Q: What does DFT-r2SCAN give for off-center H_Al in Al₃Zr (#139) (Al on 4e sites, Al3Zr prototype (D0_23))?
A: The defect relaxation volume (200-site supercell) is -2.2 Å^3, the d_min(defect–Al) is 1.91 Å, the Δr(H), displacement of the defect atom from the site centre is 1.30 Å and the Q_Bader(H), defect atom is -0.73 e.

Q: What does RPBE give for Si on Cu's site next to a vacancy of Cu in Cu (Fm-3m) (in the lowest form on its migration path) (remark: a rival form or path lies close; the same calculation in PBEsol missed its lab check)?
A: The Ω_rel is -4.3 Å^3.

Task: estimate the DFT-HSE06 result for N on O's site next to a vacancy of O in cubic Sc2O3 (Ia-3) (in the lowest form on its migration path) (remark: a rival form or path lies close; not checked against measurements).
Answer: relaxation volume of the defect with charge +1, electron chemical potential at the VBM 3.8 Å^3 and ΔV_rel (q = +1, EF = EC) 5.1 Å^3

Task: estimate the DFT-r2SCAN result for a substitutional Mo dopant (Mo_Al) in Al (#225).
Answer: defect relaxation volume (216-site supercell) -2.8 Å^3 and d_min(defect–Al) 2.77 Å